Simulation summary

## CsGaBr₄ (cesium tetrabromogallate) in Pnma, orthorhombic, neutral V_Ga center, supercell of 24 atoms
DFT-r2SCAN results
net spin moment of the cell: 1 μB
largest spin moment on one atom: 0.328 μB

## Cu₅In(101̄0) surface in P6̄2m, hexagonal, 15.9 Å slab
HISS results
density of states within about 0.2 eV of the Fermi level: 0.232 states/eV per atom

## Pt2GeSi in Pmma
SevenNet-l3i5 (machine-learned potential) results
lowest optical phonon at the zone centre (negative if imaginary): -45.85 cm⁻¹

## MgGa₃(111) surface in Pm3̄m, cubic, 11.9 Å slab
DFT (LDA) results
calculated band gap: 0.00 eV

## PdIn4 in P4/nbm, (101) surface, 4.3 Å film
DFT-PBEsol results
work function: 4.09 eV

## In₁₀Sn₄Bi in I4/m, tetragonal, Ag_In center (8-fold site), site fraction 1/20
r2SCAN+SOC results
density of states within about 0.4 eV of the Fermi level: 0.359 states/eV per atom

## TaRu₂Ge(100) surface in I4/mmm, tetragonal, 10.3 Å slab
DFT-PBEsol results
surface energy: 2.51 J/m2

## Y₂Pd₂Cu₃(110) surface in C2/m, monoclinic, 7.7 Å slab
rev-vdW-DF2 results
density of states within about 0.2 eV of the Fermi level: 0.581 states/eV per atom

## double perovskite Ba₂LiOsO₆, neutral V_Ba center, supercell of 40 atoms
DFT-r2SCAN results
density of states within about 0.4 eV of the Fermi level: 0.431 states/eV per atom

## Ni₈ZnHg₅Ge₂ in Amm2, orthorhombic
DFT-r2SCAN results
density of states within about 0.4 eV of the Fermi level: 0.605 states/eV per atom

## Fe3Ge in Pm-3m, Zr substituting for Fe, 8.33% Zr
MS-PBEl results
density of states within about 0.4 eV of the Fermi level: 0.560 states/eV per atom
spin polarisation near the Fermi level: -2.72 %
net spin moment of the cell: 24.76 μB
largest spin moment on one atom: 2.475 μB

## Nb₅Mo(010) surface in Cmmm, orthorhombic, 6.8 Å slab
DFT (LDA) results
remark: doubtful: it includes the strain energy of another functional's geometry
surface energy: 2.66 J/m2

## Hf₃Pd₂NiGaAl₂(010) surface in Amm2, orthorhombic, 18.2 Å slab
DFT-HSE06 results
work function: 4.14 eV

## ScIn₂CrO₆ in R3, rhombohedral, Sn_Cr center, site fraction 1/4
DFT-r2SCAN results
remark: doubtful: the moment doesn't fit the electron count, so bands are partly filled on this k-mesh
net spin moment of the cell: 9.043 μB
largest spin moment on one atom: 2.595 μB

## Ga₃BN₂P₂ in P3m1, trigonal, neutral V_B center, supercell of 32 atoms
r2SCAN+D4 results
density of states within about 0.4 eV of the Fermi level: 0.114 states/eV per atom

## Cs₂AgCl(001) surface in Cmcm, orthorhombic, 19.5 Å slab
DFT-HSE06 results
remark: doubtful: it includes the strain energy of another functional's geometry
surface energy: 0.15 J/m2

## MgSc₂Ir in P4/mmm, tetragonal
r2SCAN+SOC results
formation energy: -0.61 eV/atom

## Rb5Cl4I in C2/m, (100) surface, 13.6 Å film
LAK results
remark: doubtful: it includes the strain energy of another functional's geometry
surface energy: 0.28 J/m2

## CsZnAs(010) surface in C2/m, monoclinic, 8.3 Å slab
DFT-HSE06 results
calculated smallest direct gap: 1.462 eV

## ZrNi6Si4 in P-6m2, Sn substituting for Si (6-fold site), 1 in 12
DFT-r2SCAN results
substitution energy: 1.80 eV

## Ti₅CuSb₃ in P6₃/mcm, hexagonal
PBEsol+DMFT results
largest lasting moment of a d shell in the paramagnet: 0.177 μB
largest instantaneous moment of a d shell: 1.694 μB

## Hf₂TaGe₆(001) surface in C222, orthorhombic, 13.8 Å slab
HSE03 results
density of states within about 0.2 eV of the Fermi level: 0.413 states/eV per atom

## Cu₂HgSnTe₄ in I4̄2m, tetragonal, Co_Hg center, site fraction 1/4
DFT (LDA) results
remark: doubtful: the run may have ended in a false, metastable or unconverged electronic or spin state
net spin moment of the cell: 0.000 μB
largest spin moment on one atom: 0.000 μB

## L12 Pt₃Al
WC results
density of states within about 0.4 eV of the Fermi level: 0.586 states/eV per atom